Calculated properties

According to r2SCAN meta-GGA, Re on Si's site in alpha-quartz SiO2 (P3221) (remark: this charge state isn't settled) has a Q_Bader(Re), q = -3 of 1.41 e.
At the ωB97M-V/SMD//B3LYP-D4 level, the first intermediate in the aqueous cleavage of the Si-N bond of Si(NH2)2-NH in the ring Si(NH2)2NH(SiH2NH)3 (a cluster model of silicon nitride) by HF (3 further explicit waters, etchant at 1 mol/L, associative path; at this point: adduct) shows a WBI of the Si–N bond to the leaving group of 0.76, a net atomic charge of the silicon centre from intrinsic atomic orbitals of 1.74 e, a net atomic charge of the leaving N from IAO population analysis of -1.18 e and a Wiberg index of the Si–F bond just formed of 0.43.
At the r2SCAN with a full core hole level, an O atom (neighbours Ga at 1.84 Å (which has 4 O), Ga at 1.90 Å (5 O), Ga at 1.91 Å (5 O)) in amorphous Ga2O3 (defect-free, quenched sample 1, 1 eV broadening, energy scale calibrated to ZnO's measured peak) (remark: such values missed their lab check; a learned potential made the glass) shows an oxygen K-edge XAS onset (0.25 Mb cross-section threshold) of 533.04 eV, an intensity-weighted mean energy of the O K-edge absorption (528–548 eV) of 538.98 eV, a 1st peak energy in O K-XANES (of 4 peaks) of 535.3 eV, an E_peak (O K-edge XAS, 2nd of 4 peaks) of 538.1 eV, an O K-edge absorption peak energy (3rd of 4 peaks) of 541.1 eV and a photon energy of the 4th of 4 absorption maxima at the oxygen K edge of 545.3 eV.
According to ωB97M-V/SMD//B3LYP-D4, the aqueous reaction HF + SiF(OH)2(CH2SiH3) → SiH3(CH3) + SiF2(OH)2 (undissociated molecules at 1 mol/L in pure water, no explicit solvent) (remark: checked against only a few measurements; the continuum hydrates HF too weakly) has a change in Gibbs energy on reaction at 25 °C of -119.5 kJ mol⁻¹ and an electronic reaction energy ΔE of -114.7 kJ mol⁻¹.
At the r2SCAN meta-GGA level, the Cl dopant at the O site of amorphous In-Zn-O with cation ratio In:Zn = 1:3 (mean over sites, Fermi level at the conduction band minimum, against ½Cl2 and ½O2) (remark: a learned potential made the glass; not checked against measurements; some sites trap no further electrons) shows a formation energy in charge state +1 of 1.15 eV.
At the HSE06 hybrid DFT level, an adatom of Cl on free-standing puckered monolayer SnS (remark: not checked against measurements) shows a neutral-state formation energy with gaseous Cl2 as the reference phase of -0.66 eV.
According to B3LYP-D4/C-PCM, aqueous-phase silicon–nitrogen bond hydrolysis assisted by NH3 in silicon nitride modeled as the Si(OH)3-NHSiH3 cluster (3 further explicit waters, etchant at 1 mol/L, associative path) (remark: this method missed its lab check; ωB97M-V's Si-N barriers are far below those from measured etch rates) has a Gibbs energy change at 25 °C on going from the structure at the foot of the ωB97M-V barrier to the one at its top of 68.1 kJ mol⁻¹.
At the harmonic transition-state theory on optB88-vdW//rev-vdW-DF2 level, the dissociation of adsorbed RuO into adsorbed Ru and O on Al-terminated RuAl(100) (remark: the same calculation in rev-vdW-DF2 missed its lab check on barriers; the program warned about an electronic state) shows a log10(k1/s⁻¹), forward step, T = 200 °C of 7.7, a log10(k1/s⁻¹), forward step, T = 300 °C of 8.7, a log10(k1/s⁻¹), forward step, T = 400 °C of 9.3 and a common logarithm of the rate constant of the back reaction in s⁻¹ per site, at 300 °C and unit coverages of 3.8.
At the unimolecular rate theory on CCSD(T)//PBE0-D3(BJ) level, gaseous Al(CH2CHCH2)I2 (10 Pa in 100 Pa of N2) (remark: the same calculation in ωB97M-V missed its lab check on main-group rates) shows a lg(k/s⁻¹) at 100 °C, total for one-step unimolecular decomposition of -14.0, a lg(k/s⁻¹) at 200 °C, total for one-step unimolecular decomposition of -8.3, a lg(k/s⁻¹) at 300 °C, total for one-step unimolecular decomposition of -4.5, a lg(k/s⁻¹) at 400 °C, total for one-step unimolecular decomposition of -1.7 and a decomposition temperature at a total one-step unimolecular rate of 0.01 s⁻¹ of 385 °C.
According to r2SCAN+rVV10, polar orthorhombic (space group No. 29) ZrO2 co-substituted with La (6.25% of cation sites) and Ge (3.12% of cation sites) plus compensating O-site vacancies (1.56% of O sites) (stress-free, one quasi-random Zr29La2GeO63 cell, uniform polarization reversal through the tetragonal structure) (remark: not checked against measurements) has a reaction energy of polarization switching, E_final − E_initial, without dopant rearrangement of 19.1 meV per formula unit and a spontaneous polarisation along c, taken as half the switched charge of 42.1 μC cm⁻².
At the RPBE//r2SCAN+rVV10 level, the removal of one surface atom as RuF3(g) on Ru(0001) slab with a (2×2) O_hcp adlayer at ¼ ML and 11.9 added F adatoms per nm² (1.01 nm² cell) (remark: not checked against measurements; a rebuilt layer, which a real surface needn't reach; an upper bound) shows an energy required for removal at the least strongly held site found, any ligands being taken from the surface of 2.71 eV.
At the r2SCAN+rVV10 level, the reaction Si-O + H2 → Si-H + H-O of one molecule with one Si-O bond in organosilicate glass (SiCOH) with CH3/Si = 1/3 (Si30C10O55H30 model) (at one 1.63 Å bond picked for a low transition state, with the attacked Si bonded to 4 O, and the leaving O to 2 Si at an angle of 126° to the bond, at the transition state) (remark: the glass is a bond-switching model) shows an atoms-in-molecules (AIM) charge on the Si undergoing attack of 3.21 e, a net Bader charge on the departing O of -1.53 e, a Bader charge of the molecule's attacking hydrogen of -0.50 e and a Bader effective charge of the H atom that undergoes transfer of 0.45 e.